{"formula": "amorphous SiO2 with 4.1 OH per nm²", "case": "band of the Si-O stretch of OH bonded to Si (mixed with the motion of the slab's own bonds; the lower in wavenumber of 2 such; one mode per cell) at the reacting site before the step O-H* + O-Hf(C5H5)(NMe2)2* → (O)2Hf(C5H5)(NMe2)* + HNMe2 (earlier: HfCp(NMe2)3 binds at O-H and loses NMe2 as HNMe2), 1.5 nm² cell", "xc": "r2SCAN+rVV10", "remark": "not checked against measurements; one small patch, and a learned potential made the glass", "IR band intensity per simulation cell (electric field along the surface normal) [km/mol]": 1.3}